| Formula | Symmetry | System | Method | Remark | Result |
|---|---|---|---|---|---|
| ordered SnSi2.5Ge0.5C3 | R3m | pressure: 7.5 GPa | GFN1-xTB (tight binding) | - | DOS near EF (about ±0.4 eV) 0.077 states/eV per atom |
| CrZn3 | I4/mmm | ferromagnetic order | DFT (LDA) | - | DOS near EF (about ±0.4 eV) 0.601 states/eV per atom; DOS spin polarization near EF -0.06 %; highest spin magnetic moment among all atomic sites 2.322 μB |
| Co2Cu3NiAl6 | Pm | uniaxial [001] strain of +4.5%, laterally clamped | DFT-r2SCAN | - | DOS near EF (about ±0.4 eV) 0.375 states/eV per atom; energy relative to the unstrained structure 20.89 meV/atom; σ_uniaxial (tensile > 0) 11.70 GPa |
| NiSb4Te7 | P-3m1 | pressure: 6 GPa | optPBE-vdW | doubtful: the average over energy may be far from the value at the Fermi level itself, and can even change the other way | DOS near EF (about ±0.4 eV) 0.465 states/eV per atom |
| Fe2Pt3Al | Cmmm | ferromagnetic order | MS0 | - | DOS near EF (about ±0.4 eV) 0.445 states/eV per atom; DOS spin polarization near EF -40.30 %; highest spin magnetic moment among all atomic sites 3.201 μB |
| AgYPo2 | P4/mmm | - | DFT-r2SCAN | - | DOS near EF (about ±0.4 eV) 0.264 states/eV per atom; energy relative to the R-3m ordering 71.39 meV/atom |
| PdPtSe4 | Pca21 | - | r2SCAN-L | - | DOS near EF (about ±0.4 eV) 0.648 states/eV per atom |
| Au9ZnGa2 | P4/mmm | - | DFT-r2SCAN | - | DOS near EF (about ±0.4 eV) 0.345 states/eV per atom |
| Nb2Mo2Cr6CoNi | P2/m | - | DFT (LDA) | - | DOS near EF (about ±0.4 eV) 1.211 states/eV per atom |
| Sc4InY2As7 | R-3m | pressure: 4.5 GPa | DFT-PBEsol | - | DOS near EF (about ±0.4 eV) 0.208 states/eV per atom |
| TiNbAl6 | Cmme | - | r2SCAN-L | - | DOS near EF (about ±0.4 eV) 0.309 states/eV per atom |
| Sc3HfCo4 | Pmmm | no spin | DFT-PBEsol | - | DOS near EF (about ±0.4 eV) 0.683 states/eV per atom; energy relative to the ferromagnetically initialized state 8.74 meV per Co atom |
| WTiSe3Te | P-3m1 | - | r2SCAN+rVV10 | - | DOS near EF (about ±0.4 eV) 0.277 states/eV per atom |
| TaNbSe | Imma | - | rVV10 | - | DOS near EF (about ±0.4 eV) 0.629 states/eV per atom; energy difference ΔE with respect to the P4mm arrangement having 54% dissimilar-atom pairs 1.483 meV/atom |
| La6As2SbBi3 | C2/m | -2% equibiaxial strain in (010) | DFT-r2SCAN | - | DOS near EF (about ±0.4 eV) 0.142 states/eV per atom; energy relative to the unstrained structure 9.854 meV/atom; direction-averaged in-plane stress σip (positive for tension) -2.371 GPa |
| SrMn2Al9 | P6/mmm | - | BEEF-vdW | - | DOS near EF (about ±0.4 eV) 0.458 states/eV per atom; DOS spin polarization near EF -28.53 %; highest spin magnetic moment among all atomic sites 1.448 μB |